Simulation summary

transition-state theory on HSE06-D3(BJ)//r²SCAN+rVV10 run on Si0.5Ge0.5(100)-(2×1), with one Cl on each dimer atom, etch step (*Ge)(*Si)GeCl2 + Cl(g) → (*Ge)GeCl3 + *Si• (Cl• breaking the Ge-Si back bond, from the Ge side; once the site has reacted with 1 Cl2), at a site where one Ge atom starts bonded to Cl at 2.18, Cl at 2.27, Si at 2.44, Ge at 2.53 Å, 1.22 nm² cell (remark: this method missed its lab check on barriers; includes the strain of a crowded layer; one random arrangement of the alloy; semilocal DFT tends to lower or remove radicals' barriers; the path was followed in a higher electronic state; the saddle may be that of another motion) finished: base-10 logarithm of the forward rate constant in s⁻¹ at 25 °C, with the adsorbed state as the initial state = 6.9, base-10 logarithm of the forward rate constant in s⁻¹ at 250 °C, with the adsorbed state as the initial state = 9.2, base-10 logarithm of the forward rate constant in s⁻¹ at 600 °C, with the adsorbed state as the initial state = 10.4
HSE06 run on V_N near the interfaces of SiO2 on polar-terminated Al0.25Ga0.75N, d = 5.9 Å from interface 2 into Al0.25Ga0.75N, (000-1) N-face of Al0.25Ga0.75N abutting SiO2, NN: 2 Al + 2 Ga (remark: one site in one model; this method missed its lab check) finished: effective Hubbard correlation energy U of the defect at charge 0 = 0.16 eV
rev-vdW-DF2 run on Ni(acac)2 adsorbed on Ni/Si-terminated NiSi(111) precovered with 5.2 Cl per nm², 1.54 nm² cell, acac: acetylacetonate (remark: this method missed its lab check on clean surfaces; the layer rearranges into a higher form than its reference, and a lower one may exist; the search may have missed a lower arrangement of the layer) finished: surface binding energy of the adsorbate, Eb (negative if bound) = -1.25 eV, change in adsorption energy relative to the clean surface (positive = weaker binding) = 1.21 eV
LAK on r²SCAN geometries run on amorphous phase of In-Ga-Zn-O with 2:1:3 cation stoichiometry, In atom (neighbours O at 2.10, 2.11, 2.15, 2.27 and 2.41 Å; H at 1.90 Å; nearest metal In at 3.17 Å; 1.9 Å from the defect) at an O vacancy holding one H (charge -1; as H on metal; the missing O was bonded to 2 In and 2 Zn; nearest metals In at 2.2 Å, In at 2.3 Å, Zn at 2.4 Å, Ga at 2.9 Å and Zn at 3.0 Å) (remark: such values missed their lab check, which had only other elements; a learned potential made the glass; it may ionize in a larger cell; metals trap two of the electrons, and in HSE06 such forms are almost never as stable as charge +1; the sign means little, as η is near 1) finished: C_Q(¹¹⁵In) = -151 MHz, EFG asymmetry parameter η = 0.91
HSE06 run on near-interface Zn_Si in an a-SiO2/a-InGaZnO4 stack, 4-coordinated site (all O) in amorphous SiO2, 2.1 Å away from interface 2 (remark: one site in one model; includes a wider rearrangement of the stack; involves a charge at which the stack's own anions bond to each other; not converged with the cell's size; this method missed its lab check) finished: ε(0/-2) − E_VBM, a-InGaZnO4 = 1.87 eV, (0/-2) charge transition level below the CBM of amorphous InGaZnO4 = 0.75 eV, ε(0/-2) − E_VBM, a-SiO2 = 2.89 eV, (0/-2) charge transition level below the CBM of amorphous SiO2 = 4.59 eV
r2SCAN run on F-43m ZnSe host with chlorine incorporated at 1.56% of the selenium lattice positions (3.4×10²⁰ cm⁻³), periodically repeated neutral dopants, lattice constants fixed at the undoped r2SCAN values (remark: the same calculation in HSE06 missed its lab check) finished: [m_opt(SOC) − m_opt(no SOC)]/m_opt(no SOC) for the rigid-band pristine host with the same number of electrons = 0.0 %
HSE06 run on Zn7MgSe8 (F-43m), yttrium replacing magnesium, ordered structure, atoms exchanged with the bulk elements (remark: a hybrid suits this metal reservoir poorly; not checked against measurements) finished: formation energy with the Fermi level at midgap = -0.81 eV, stable charge state q at midgap EF = 1 e, energy of formation for net charge +1 with the electron chemical potential at the VBM = -2.06 eV
r²SCAN+rVV10 run on CoCp2 adsorbed on hydroxylated β-Ga2O3(010), with 5.8 terminal OH and 5.8 bridging OH per nm², not dissociated, surface concentration 0.73E14 cm-2 finished: adsorbate net charge from Bader analysis = 0.11 e, vacuum level shift ΔE_vac due to adsorption = -0.38 eV, unsigned net spin moment of the adsorbate by Hirshfeld population analysis = 0.92 μ_B
transition-state theory with Eckart tunneling on ωB97M-V//ωB97X-D3(BJ) run on gas-phase ligand exchange CpMo(CO)2(allyl) + AlH(CH3)2 → CpMo(CO)2H + Al(CH2CHCH2)(CH3)2 (remark: not checked against measurements) finished: log10 of the per-collision reaction probability at 100 °C in the high-pressure limit = -16.7, log10 of the per-collision reaction probability at 200 °C in the high-pressure limit = -14.2, log10 of the per-collision reaction probability at 300 °C in the high-pressure limit = -12.7, log10 of the per-collision reaction probability at 400 °C in the high-pressure limit = -11.7
PW6B95-D3(BJ)//ωB97X-D3(BJ) run on reactant complex of the gas-phase abstraction Rh(EtCp)(CO)2 + NH2 → Rh(cyclo[C(CH2CH2)CHCHCHCH])(CO)2 + NH3, 2S+1 = 2 (remark: not checked against measurements) finished: enthalpy relative to the separated reactants at 298 K = -14.6 kJ/mol
PW6B95-D3(BJ)//ωB97X-D3(BJ) run on gas-phase silylation MoHCp(CO)3 + Si2H6 → Mo(SiH3)Cp(CO)3 + SiH4 (remark: not checked against measurements) finished: ΔH_rxn at 298 K = -45.1 kJ/mol
PBEsol ΔSCF on r²SCAN+rVV10 geometries run on Ti(0001) (clean surface), Mo atom (in C4MoO4; bonded to 4 C, and to 2 Ti of the surface) of reacted Mo(CO)6 (split into C4MoO4 (on Ti), C (on Ti), O (on Ti) and CO (on Ti)), adsorbed at an areal density of 0.84/nm² (remark: its lab check passed, but had no case like this; its calibration, in a metal, may not carry over; other products may be lower; less sure for a transition metal in a compound) finished: Mo 3d5/2 BE (vs. EF, one-point calibration to experiment) = 227.79 eV
rev-vdW-DF2 on r²SCAN+rVV10 geometries run on amorphous-phase SnO2, reaction Sn-O + HBr → Sn-Br + H-O of one molecule with one Sn-O bond, at a typical 2.05 Å bond making Sn–O–Sn angles of 102° and 130°, target Sn bonded to 6 O, leaving O to 3 Sn (remark: barely checked against measurements; a learned potential made the glass; other bonds change too; probably about 0.2 eV too low, to judge by coupled cluster on molecules; the search is unsure in glasses with a metal; includes a lasting rearrangement of the glass) finished: transition-state energy relative to the gas-phase molecule and pristine glass = 5.23 eV
r2SCAN run on Ge_B-doped cubic BN (F-43m) at 3.12% B-site occupancy (2.7×10^21 cm^-3), periodically repeated neutral dopants, lattice constants fixed at the undoped r2SCAN values (remark: not checked against measurements) finished: (EF − E_CBM)_SOC − (EF − E_CBM)_noSOC for the rigid-band pristine host with the same number of electrons = 0.000 eV
G0W0@ωB97X-D3(BJ)//ωB97X-D3(BJ) run on gaseous Mo(NtBu)2H2, name: bis(tert-butylimido)dihydridomolybdenum (remark: not checked against measurements) finished: binding energy of the occupied level numbered 7 from the HOMO, degenerate sets counted once = 12.0 eV, binding energy of the occupied level numbered 8 from the HOMO, degenerate sets counted once = 12.4 eV, binding energy of the occupied level numbered 9 from the HOMO, degenerate sets counted once = 12.9 eV, binding energy of the occupied level numbered 10 from the HOMO, degenerate sets counted once = 13.2 eV, binding energy of the occupied level numbered 11 from the HOMO, degenerate sets counted once = 14.0 eV, binding energy of the occupied level numbered 12 from the HOMO, degenerate sets counted once = 15.3 eV
r²SCAN+rVV10 run on α-Al2O3(0001) (hydroxylated, bridging OH: 15.3 nm⁻²), gain peak (mostly the bend of OH bonded to three Al) in the infrared difference spectrum (after less before, reacting groups only, field normal to the surface, 20 cm-1 line width) of the step O-SiMe3* + Al2Me6 → O-Al2Me5* + SiMe4 (earlier: SiMe3(NMe2) binds at O-H and loses NMe2 as HNMe2), in-plane cell area of 1.4 nm² (remark: not checked against measurements; the product may have lower forms) finished: height-matched single-line IR intensity gained per simulation cell = 25 km/mol